Calculated properties

According to r2SCAN meta-GGA, the (100) surface of HfPt7 (I4/mmm) (9.9 Å film) has a density of states within about 0.2 eV of the Fermi energy of 0.811 states/eV per atom.
At the N12-SX level, the (010) surface of InAlTe3 (Cc) (6.4 Å film) shows a CBM depth below vacuum of 3.92 eV.
According to r2SCAN meta-GGA, the (110) surface of CoPt2Ni (P4/mmm) (3.8 Å film) (remark: doubtful: two programs disagree under PBEsol) has a density of states within about 0.2 eV of the Fermi energy of 0.957 states/eV per atom.
At the N12 level, Cu₃Si₂(10-11) surface (No. 166) (t_film = 9.3 Å) shows a density of states within about 0.2 eV of the Fermi energy of 0.324 states/eV per atom.
According to PBEsol+U, GdCu2In (Fm-3m) has a density of states within about 0.2 eV of the Fermi energy of 0.351 states/eV per atom, an average Fermi velocity of 6.704 10⁵ m/s, a spin polarization near EF of -15.80 % and a max. atomic spin moment ms of 6.906 Bohr magnetons.
At the HSEsol level, the (100) surface of TiMoAl2 (Imm2) (12.2 Å film) shows a work function φ of 4.08 eV.
At the DFT (PBEsol) level, Cl_Se (next to 3 K, 2 Sr and 1 Th) in K₂SrThSe₄ (No. 10) (on 1 of 16 sublattice sites) (remark: doubtful: the moment doesn't fit the electron count, so bands are partly filled on this k-mesh) shows a net spin magnetic moment per cell of 0.669 Bohr magnetons and a max. atomic spin moment ms of 0.058 Bohr magnetons.
According to vdW-DF2, a thin (110)-oriented layer of FeCo₅Al₄ (~8 Å thick, outermost Al replaced by Sn) has a work function φ of 4.55 eV.
According to DFT (PBEsol), a neutral Nb vacancy (site 1 of 2) in K3TaNb2O9 (Pm) (30-atom cell, from the pure elements) has a formation energy E_f of 17.38 eV.
According to DFT-LDA, V₈Co(110) surface (No. 139) (t_film = 18.5 Å) (remark: doubtful: it includes the strain energy of another functional's geometry) has an E_surf of 3.14 J/m^2.
According to DFT-LDA, Fe₅Si₂Ge (No. 139) has a total magnetic moment per atom of 0.45 μB/atom.
At the r2SCAN meta-GGA level, O_P (next to 1 Nb and 5 Ta) in TaNbP₂ (No. 7) (on 1 of 16 sublattice sites) shows a lattice constant a of 4.684 Å, a b lattice parameter of 9.362 Å, a lattice parameter c of 6.152 Å, an average distance from the impurity site to the 6 nearest atoms of 2.464 Å and an atomic volume change ΔΩ/Ω0 of -1.621 %.
At the mBEEF level, Y₃MnAlPS₆ (No. 1) (pair in the far arrangement) (remark: not the ground state) shows a calculated widest gap in the density of states around EF of 0.436 eV and a calculated highest occupied to lowest unoccupied eigenvalue gap of 0.436 eV.
At the r2SCAN meta-GGA level, Ba₂HgO₂Br₂(010) surface (No. 12) (t_film = 10.6 Å) shows a VBM depth below vacuum of 5.18 eV.
At the DFT (PBEsol) level, Ni_W in barium tungstate (No. 15) (on 1 of 4 sublattice sites) (remark: doubtful) shows a calculated widest gap in the density of states around EF of 2.382 eV.
According to SCAN, Oᵢ⁰ in CsLiZrF₆ (No. 149) (27-atom host supercell, chemical potentials taken from the elemental phases) (remark: doubtful: it includes the strain energy of another functional's geometry) has a formation energy E_f of 2.33 eV.
According to DFT (PBEsol), TiTcPtAl (No. 216) has a Poisson's ratio (Hill) of 0.275.
According to AM05, MgVGe(100) surface (No. 129) (t_film = 3.8 Å) has a work function φ of 3.54 eV.
According to r2SCAN meta-GGA, the (110) surface of Ge4SeTe3 (P2/c) (10.4 Å film) (remark: doubtful: the cells may differ in a second way, such as a distortion that only some of them made, so their differences needn't come from the stated change) has a VBM depth below vacuum of 4.61 eV.
At the SOGGA level, Pt₂CuZn(100) surface (No. 139) (t_film = 9.9 Å) shows a work function φ of 5.01 eV.
At the rMS-RPBEl level, Ge_Si (next to 3 Hf and 6 Pt) in ScHfPt₄Si₂ (No. 38) (doped with 25% germanium) shows a density of states within about 0.4 eV of the Fermi energy of 0.329 states/eV per atom.
According to r2SCAN meta-GGA, TlCdAsBr₆(11-20) surface (No. 149) (t_film = 10.4 Å) has a VBM depth below vacuum of 6.86 eV.
According to HISS+SOC, barium zincate(100) surface (No. 62) (t_film = 9.0 Å) has a calculated electronic band gap of 2.81 eV.
According to r2SCAN+rVV10, a sheet of TaMo3ReS10 (Cm) (2 layers) has a calculated electronic band gap of 0.35 eV.
According to DFT (PBEsol), Sb substituting for W in NiWO4 (P2/c) (1 in 4) (remark: not the ground state) has a net spin magnetic moment per cell of 7 Bohr magnetons and a max. atomic spin moment ms of 1.493 Bohr magnetons.
According to r2SCAN meta-GGA, MgCu4Zn3 (P4/mmm) has a lattice constant a of 4.101 Å and a lattice parameter c of 6.188 Å.
According to PBEsol+DMFT, orthorhombic CaNbO₃ has a largest lasting magnetic moment of any d shell in the paramagnetic regime of 0.263 Bohr magnetons, a max. instantaneous d moment of 1.497 Bohr magnetons and an effective mass enhancement of 1.319.
According to r2SCAN meta-GGA, Pt₆Cu₅Al (No. 65) has a V/N of 13.5 Å^3/atom.
At the HSE06 hybrid DFT level, P_N in CrWCN (No. 156) (on 1 of 9 sublattice sites) shows a substitution energy E_sub of 1.45 eV.
At the DFT (PBEsol) level, PbCdSeTe (No. 160) shows a calculated widest gap in the density of states around EF of 1.263 eV and a calculated highest occupied to lowest unoccupied eigenvalue gap of 1.263 eV.
At the DFT-LDA level, CaSc₄Ga₅(101) surface (No. 123) (t_film = 9.9 Å) (remark: doubtful: it includes the strain energy of another functional's geometry) shows an E_surf of 1.51 J/m^2.
According to HSE06 hybrid DFT, v_S⁰ (site 4 of 5) in Cd₇HgS₇Se (No. 8) (supercell of 32 atoms) has a calculated widest gap in the density of states around EF of 2.052 eV and a calculated highest occupied to lowest unoccupied eigenvalue gap of 2.052 eV.